We ran PBEsol on (Mg, Zr)-codoped AlN in the rocksalt structure (12.5% and 12.5% of cation sites, respectively) (stress-free, one quasi-random Al36Mg6Zr6N48 cell) (remark: the same calculation in r2SCAN+rVV10 missed its lab check) and found that its energy relative to the wurtzite phase is 76.4 meV per formula unit.
We ran RPBE//rev-vdW-DF2 on the formation of AlH(CH₃)* and CH₃* from AlH(CH₃)₂* on the Al-terminated (110) face of Al₃Ti precoated with aluminum at 17.1 at./nm² (1.4 nm² cell) (remark: this method puts whole depositions too far uphill) and found that its reaction energy (each species adsorbed separately) is 0.12 eV.
We ran r²SCAN on Se on O's site in ferroelectric LiTaO3 (space group R3c) and found that its distance from the Se atom to its nearest neighbour, O (charge +4) is 1.81 Å, its displacement of the Se atom from the lattice site (charge +4) is 1.61 Å, its distance from the Se atom to its nearest neighbour, O (charge +2) is 1.87 Å, its displacement of the Se atom from the lattice site (charge +2) is 0.73 Å, its distance from the Se atom to its nearest neighbour, Li (charge 0) is 2.26 Å and its displacement of the Se atom from the lattice site (charge 0) is 0.45 Å.
We ran optB88-vdW//rev-vdW-DF2 on Ni(CO)₄_ad on the NiAl(110) facet terminated by both Al and Ni and already bearing CO at a surface density of 6.4 nm⁻² (0.94 nm² cell) (remark: the same calculation in rev-vdW-DF2 missed its lab check on clean surfaces; an adsorbed state may be short-lived; it binds differently on the clean surface) and found that its change in adsorption energy from the clean surface (positive if weaker) is 1.16 eV.
When randomly distributed F interstitials in ScAl₃ (space group Pm3̄m, #221) (2.9 per 100 lattice sites) is calculated with PBEsol (remark: the interstitials may not be on their most stable site), the density is 3.07 g/cm³ and the volume change from the perfect crystal with as many sites (uncertain by 0.5 points or more) is 2.1 %.
We ran HISS on substitutional N on the O site neighboring a H interstitial defect (N_O–Hᵢ) in cubic In₂O₃ (net spin 1 μB at charge +1 and 0 μB at charge 0, in a metastable form at charge +1) (remark: one charge is never the lowest (negative U); such barriers missed their lab check, and real ones can be far lower) and found that its classical capture barrier from the configuration-coordinate curves (electron capture at charge +1) is 0.21 eV and its Marcus capture barrier (electron capture at charge +1) is 0.33 eV.
We ran rev-vdW-DF2 on the reaction Mo(CH2CHCH2)Cp(CO)2* → MoCp(CO)2* + CH2CHCH2* on Mo(321) precovered with 1.8 CH2CHCH2 per nm² (1.67 nm² cell) (remark: this method missed its lab check on clean surfaces' barriers; the barrier may be far too high, as the path may not begin at the reactant's lowest pose; the layer rearranges into a higher form than its reference, and a lower one may exist; the search may have missed a lower arrangement of the layer; the clean surface was searched harder than the layer; the saddle is mainly another motion than the bond's breaking; the clean surface's value is doubtful; it binds differently on the clean surface) and found that its energy of the transition state less that on the clean surface, both relative to the gas is 0.89 eV.
We ran r2SCAN on HSE06 geometries on substitutional Ti on the Hf site neighboring substitutional Zr on the Hf site (Ti_Hf–Zr_Hf) in o-HfO₂ (space group Pca2₁, #29) (charge -1, spin 1/2, about C1 symmetry, nucleus: Hf with 7 O at 2.05 to 2.26 Å, 3.54 Å from the atom with the most spin) (remark: hardly checked against measurements for such a metal; the electron may be partly the host's own; the isotropic part lacks core polarization) and found that its isotropic ¹⁷⁷Hf hyperfine coupling a is 5.13 MHz and its axial ¹⁷⁷Hf hyperfine coupling b (A∥ = a + 2b) is 0.19 MHz.